First-principles data

## P6/mmm YSi2(11-20) on Pnma Sr3GeO(100)
r2SCAN+rVV10 results
remark: this method failed a lab check: work of separation
W_sep: 0.877 J m-2

## LaCu₂(10-10) on NaF(100)
r2SCAN+rVV10 results
remark: this method failed a lab check: work of separation
W_sep: 0.422 J m-2

## RhTe(10-11) on MoP(10-11)
r2SCAN+rVV10 results
W_sep: 2.24 J m-2
shortest distance across the interface: 2.22 Å
work function of RhTe minus that of MoP: 0.265 eV

## NiSi₂(111) on InGaN₂(010) [wurtzite (10-10)]
r2SCAN+rVV10 results
remark: this method failed a lab check: work of separation
W_sep: 2.46 J m-2

## BaBiO₃(10-1) on RbErS₂(10-14), fit 2
r2SCAN+rVV10 results
W_sep: 0.812 J m-2
shortest distance across the interface: 1.66 Å
interface dipole Δ: 0.194 eV

## NiAl(110) on LaRh₂(110), fit 2
r2SCAN+rVV10 results
W_sep: 3.05 J m-2
shortest distance across the interface: 2.39 Å
work function of NiAl minus that of LaRh₂: 0.968 eV

## Cu₂HgGeS₄(001) on GaAs(110), fit 2
r2SCAN+rVV10 results
W_sep: 0.429 J m-2
shortest distance across the interface: 2.42 Å
interface dipole Δ: -0.0289 eV

## NbGa₃(101) on Cu(110), fit 3
r2SCAN+rVV10 results
W_sep: 3.32 J m-2
shortest distance across the interface: 2.29 Å
work function of NbGa₃ minus that of Cu: 0.00952 eV

## Sr₄P₂O(001) on MgO(100)
r2SCAN+rVV10 results
W_sep: 0.535 J m-2
shortest distance across the interface: 2.65 Å
interface dipole Δ: 0.154 eV

## film of RuAl(110) on SrF₂(110)
r2SCAN+rVV10 results
remark: this method failed a lab check: a work of adhesion's change between two substrates
W_sep: 0.540 J m-2
work of adhesion (lesser of the work of separation and twice the metal surface energy): 0.537 J m-2
contact angle: 143 degrees

## Hf(10-10) on Ba₂HfS₄(001)
r2SCAN+rVV10 results
remark: this method failed a lab check: work of separation
W_sep: 1.72 J m-2

## ScPtSb(110) on InS(100)
r2SCAN+rVV10 results
W_sep: 1.24 J m-2
shortest distance across the interface: 2.53 Å
interface dipole Δ: -1.22 eV

## t-HfO₂(100) on ZnTe(110)
r2SCAN+rVV10 results
W_sep: 0.712 J m-2
shortest distance across the interface: 1.85 Å
interface dipole Δ: -1.66 eV

## Au(100) on PtGeSe(010)
r2SCAN+rVV10 results
remark: this method failed a lab check: work of separation
W_sep: 1.36 J m-2

## Pt(100) on PrOBr(001), fit 2
r2SCAN+rVV10 results
remark: this method failed a lab check: work of separation
W_sep: 0.706 J m-2

## R-3m TlSbTe2(0001) on P63/mmc WSe2(0001)
r2SCAN+rVV10 results
W_sep: 0.246 J m-2
shortest distance across the interface: 3.34 Å
interface dipole Δ: -0.223 eV

## CaWO₄(112) on hexagonal CdSe(10-10), fit 2
r2SCAN+rVV10 results
W_sep: 0.620 J m-2
shortest distance across the interface: 2.30 Å
interface dipole Δ: -0.218 eV

## VRh₃(100) on Mn₃Ga(001)
r2SCAN+rVV10 results
W_sep: 5.78 J m-2
shortest distance across the interface: 2.67 Å
work function of VRh₃ minus that of Mn₃Ga: 0.713 eV

## SrMg(110) on W₂C(101)
r2SCAN+rVV10 results
W_sep: 2.53 J m-2
shortest distance across the interface: 2.21 Å
work function of SrMg minus that of W₂C: -1.36 eV

## Imma Zn2SnO4(001) [spinel (100)] on Cmm2 V2MoO8(010)
r2SCAN+rVV10 results
W_sep: 0.961 J m-2
shortest distance across the interface: 1.74 Å
interface dipole Δ: -1.47 eV

## HoRh(100) on CaO(100), fit 2
r2SCAN+rVV10 results
remark: this method failed a lab check: work of separation
W_sep: 1.59 J m-2

## CoSi(100) on WP₂(021), fit 3
r2SCAN+rVV10 results
W_sep: 2.16 J m-2
shortest distance across the interface: 2.09 Å
work function of CoSi minus that of WP₂: -0.814 eV

## TiN(100) on TlCl(110)
r2SCAN+rVV10 results
remark: this method failed a lab check: work of separation
W_sep: 0.683 J m-2

## I-43d Y2C3(100) on I41/amd Mo2N(001)
r2SCAN+rVV10 results
W_sep: 2.29 J m-2
shortest distance across the interface: 1.96 Å
work function of Y₂C₃ minus that of Mo₂N: -1.10 eV